First-principles data

Q: What does mBEEF give for BaCaTiSnO6 in F-43m (remark: doubtful)?
A: The hole mass (harmonic mean over directions) is 1.188 m_e.